## the gas-phase dissociative ionization e⁻ + GaH2(OiPr) → GaH(OiPr)⁺ + H + 2 e⁻
B2GP-PLYP-D3(BJ)//ωB97X-D3(BJ) results
remark: not checked against measurements
minimum energy thermochemically required for the reaction at 0 K: 10.06 eV

## gas-phase DI process e⁻ + IrCl(CO)3 → 2e⁻ + IrCl(CO)2⁺ + CO
B2GP-PLYP-D3(BJ)//ωB97X-D3(BJ) results
remark: not checked against measurements
minimum energy thermochemically required for the reaction at 0 K: 11.19 eV

## gas-phase dissociative electron attachment e⁻ + tBuCOOH → (CH3)3CCO2 + H⁻, parent molecule: pivalic acid
CCSD(T)//ωB97X-D3(BJ) results
remark: not checked against measurements
minimum energy thermochemically required for the reaction at 0 K: 3.92 eV

## gas-phase dissociative ionization e⁻ + Rh(MeCp)(CO)2 → Rh(CO)2⁺ + MeCp + 2 e⁻
r2SCAN-D4//ωB97X-D3(BJ) results
remark: not checked against measurements; a ground state's spin is unsure
minimum energy thermochemically required for the reaction at 0 K: 11.68 eV

## gas-phase dissociative electron attachment e⁻ + Ru(allyl)Br(CO)3 → Ru(allyl)(CO)3⁻ + Br
ωB97M-V//ωB97X-D3(BJ) results
remark: not checked against measurements
minimum energy thermochemically required for the reaction at 0 K: 1.06 eV

## Al⁺ formation with allyl radical loss by electron impact in the gas phase (e + Al(C3H5) → Al⁺ + C3H5 + 2e)
CCSD(T)//ωB97X-D3(BJ) results
remark: not checked against measurements
minimum energy thermochemically required for the reaction at 0 K: 8.62 eV

## gas-phase dissociative electron attachment e⁻ + SnMe3(NH2) → SnMe3 + NH2⁻
ωB97M-V//ωB97X-D3(BJ) results
remark: not checked against measurements
minimum energy thermochemically required for the reaction at 0 K: 2.64 eV

## the gas-phase dissociative ionization e⁻ + Si(CF3)Cl → SiCl⁺ + CF3 + 2 e⁻
ωB97M-V//ωB97X-D3(BJ) results
remark: not checked against measurements
minimum energy thermochemically required for the reaction at 0 K: 10.17 eV